Computed values

| formula | space group | theory | remark | result |
|---|---|---|---|---|
| SrMg2N2(10-11) (P-3m1)/zinc silicon nitride (010) (Pna21) heterojunction | - | r2SCAN+rVV10 with HSE06 band edges | - | valence-band offset (SrMg2N2 minus ZnSiN2) 1.16 eV; conduction-band offset (SrMg2N2 minus ZnSiN2) -0.772 eV |
| AlInN2(100) (Pmc21) [wurtzite (11-20)]/lithium fluoride (100) (Fm-3m) heterojunction | - | r2SCAN+rVV10 with HSE06 band edges | - | valence-band offset (AlInN2 minus LiF) 5.08 eV; conduction-band offset (AlInN2 minus LiF) -4.25 eV |
| MgTe/CdTe on CdTe(110) | - | HSE06+SOC | - | conduction-band offset (CdTe minus MgTe) -0.955 eV; valence-band offset (MgTe minus CdTe) -0.670 eV; calculated bandgap of MgTe 2.89 eV; calculated bandgap of CdTe 1.27 eV |
| yttrium monosilicide (001) (Cmcm) grown on SrMg(100) (Pm-3m), fit 4 | - | r2SCAN+rVV10 | - | work per unit area to separate the interface into two free surfaces 1.55 J/m^2; shortest film–substrate distance 2.61 Å; Φ(YSi) − Φ(SrMg) -0.188 eV |
| dihafnium sulfide (0001) (P63/mmc) grown on calcium(111) (Fm-3m), fit 2 | - | r2SCAN+rVV10 | - | work per unit area to separate the interface into two free surfaces 2.81 J/m^2; shortest film–substrate distance 2.60 Å; Φ(Hf2S) − Φ(Ca) 2.87 eV |
| LuCoC2 | No. 38 | r2SCAN+rVV10 | - | bulk elastic modulus 194 GPa |
| beryllium silicon nitride (010) (Pna21)/aluminum nitride (10-10) (P63mc) heterojunction | - | r2SCAN+rVV10 with HSE06 band edges | - | valence-band offset (BeSiN2 minus AlN) 0.00908 eV; conduction-band offset (BeSiN2 minus AlN) 0.867 eV |
| Cmcm Pd3Te2(010) on P4mm BaTiO3(100) | - | r2SCAN+rVV10 with HSE06 band edges | this method failed a lab check: a barrier's change between two metals on one substrate | Schottky barrier height for electrons 0.702 eV; Schottky barrier height for holes 2.58 eV |